* rhombohedral intermetallic Mo₃Ru₃Ga₂ (R3m): optB86b-vdW electronic density of states near the Fermi level (within about 0.2 eV) 0.498 states/eV per atom
* trigonal intermetallic Ca₂PdAu₃In₂ (P3m1): vdW-DF electronic density of states near the Fermi level (within about 0.2 eV) 0.469 states/eV per atom
* cubic intermetallic CaPb₃ (Pm3̄m), biaxial ε_∥ = -1%, (001) plane: PBEsol (remark: doubtful) electronic density of states near the Fermi level (within about 0.2 eV) 0.480 states/eV per atom, mean carrier speed at the Fermi energy 5.000 10⁵ m/s
* trigonal cesium thallium tantalum chloride CsTlTaCl₆ (P3m1), biaxial ε_∥ = -3%, (0001) plane: r2SCAN electronic density of states near the Fermi level (within about 0.2 eV) 1.024 states/eV per atom, strain energy per atom 8.544 meV per atom, mean in-plane stress (negative in compression) -1.565 GPa
* hexagonal intermetallic Pd₃Fe (P6₃/mmc): WC electronic density of states near the Fermi level (within about 0.2 eV) 0.688 states/eV per atom, DOS spin polarization near E_F -49.36 %, maximum local spin moment 3.304 μB [experiment: Pd3Fe (Cu3Au type, Pm-3m): ordered moment 2.73 μB (for Fe, 300 K, neutron diffraction and magnetization)]
* cubic intermetallic HfTa (Pm3̄m), biaxially strained by -2.25% in the (001) plane, cell otherwise fixed: LDA electronic density of states near the Fermi level (within about 0.2 eV) 1.630 states/eV per atom, mean carrier speed at the Fermi energy 4.872 10⁵ m/s, strain energy per atom 20.77 meV per atom, mean in-plane stress (negative in compression) -8.524 GPa
* hexagonal tin telluride SnTe₂ (P6₃mc), +1.5% axial strain in the [0001] direction: LDA electronic density of states near the Fermi level (within about 0.2 eV) 0.523 states/eV per atom
* orthorhombic intermetallic CoCu₆ (Fmmm): r2SCAN electronic density of states near the Fermi level (within about 0.2 eV) 0.397 states/eV per atom, DOS spin polarization near E_F -25.73 %, maximum local spin moment 1.961 μB
* hexagonal Mn₄CuC₂As (P6̄m2): BEEF-vdW electronic density of states near the Fermi level (within about 0.2 eV) 0.490 states/eV per atom, DOS spin polarization near E_F -43.33 %, maximum local spin moment 2.397 μB
* orthorhombic intermetallic MnPtFe₄ (Cmmm): mBEEF electronic density of states near the Fermi level (within about 0.2 eV) 0.599 states/eV per atom, DOS spin polarization near E_F -51.50 %, maximum local spin moment 3.724 μB
* YTiMoIr2 (I-4m2): PBEsol electronic density of states near the Fermi level (within about 0.2 eV) 0.684 states/eV per atom, Voigt–Reuss–Hill shear modulus 56.10 GPa, isotropic Young's modulus in the Voigt–Reuss–Hill (VRH) scheme 152.6 GPa, second-order elastic constant C11 257.2 GPa, second-order elastic constant C12 131.1 GPa, second-order elastic constant C13 148.1 GPa
* orthorhombic intermetallic Ca₂Ir₂In (Immm): OFR2 electronic density of states near the Fermi level (within about 0.2 eV) 0.459 states/eV per atom
* monoclinic intermetallic WTaMoCo₅ (Cm): LDA electronic density of states near the Fermi level (within about 0.2 eV) 0.990 states/eV per atom
* tetragonal indium palladium telluride InPd₆Te (P4/mmm): r²SCAN-L electronic density of states near the Fermi level (within about 0.2 eV) 0.524 states/eV per atom
* orthorhombic platinum palladium germanide Pt₅PdGe₃ (Amm2): r2SCAN electronic density of states near the Fermi level (within about 0.2 eV) 0.246 states/eV per atom
* In2AsP (P4/mmm), +0.75% shear strain between [001] and [110]: HSE06 electronic density of states near the Fermi level (within about 0.2 eV) 0.428 states/eV per atom
* hexagonal Mo₄AlGeC₂ (P6̄m2), biaxial ε_∥ = -1.2%, (101̄0) plane: optB88-vdW electronic density of states near the Fermi level (within about 0.2 eV) 0.564 states/eV per atom
* Lu2Ni4InSi3 (P-4m2): HSE06 electronic density of states near the Fermi level (within about 0.2 eV) 0.355 states/eV per atom
* Zr4CuAl (P4/mmm): r2SCAN electronic density of states near the Fermi level (within about 0.2 eV) 0.812 states/eV per atom
* tetragonal cobalt nickel phosphide CoNiP (P4/nmm), biaxial ε_∥ = +1.5%, (100) plane: HSE06 (remark: doubtful: the average over energy may be far from the value at the Fermi level itself, and can even change the other way) electronic density of states near the Fermi level (within about 0.2 eV) 0.073 states/eV per atom
* orthorhombic intermetallic Zr₂Zn₃Al₃ (Pmmm): HSE06 electronic density of states near the Fermi level (within about 0.2 eV) 0.229 states/eV per atom
* cubic zirconium telluride ZrTe (Fm3̄m): WC electronic density of states near the Fermi level (within about 0.2 eV) 1.048 states/eV per atom, mean carrier speed at the Fermi energy 5.830 10⁵ m/s
* tetragonal Sc₅PSe₄ (I4/m), +1.6% strain along the [100] axis, no transverse cell relaxation: r2SCAN electronic density of states near the Fermi level (within about 0.2 eV) 0.463 states/eV per atom, strain energy per atom 2.216 meV per atom, σ (uniaxial, tension positive) 2.281 GPa
* rhombohedral intermetallic Ni₂Cu₄Al (R3m), biaxially strained by -2.4% in the (0001) plane, cell otherwise fixed: HSE06 electronic density of states near the Fermi level (within about 0.2 eV) 0.265 states/eV per atom